Computed values

4H-SiC, Si<sub>C</sub>–N<sub>i</sub> pair, most favourable atomic arrangement for each defect charge | HSE (remark: the pair may not be bound; not checked against measurements) | lowest eigenvalue of the elastic dipole tensor in charge state -1, with the Fermi level at the VBM (positive for lattice expansion) 30.1 eV | middle principal elastic dipole moment at charge -1, Fermi level at VBM (sign convention: positive expands the crystal) 33.6 eV | maximum eigenvalue of the elastic dipole tensor P<sub>ij</sub> for q = -1 and E<sub>F</sub> = E<sub>VBM</sub> (positive = expansive) 48.4 eV
monoclinic HfO<sub>2</sub>, La<sub>Hf</sub>–Li<sub>i</sub> pair, most favourable atomic arrangement for each defect charge | HSE (remark: not checked against measurements) | P<sub>min</sub> (q = 0), lowest principal value of the elastic dipole tensor P<sub>ij</sub> (P > 0 for expansion) 18.6 eV | middle principal value of the elastic dipole tensor P<sub>ij</sub> at q = 0 (positive = expands the crystal) 23.8 eV | largest principal value of the elastic dipole tensor in charge state 0 (positive for lattice expansion) 30.2 eV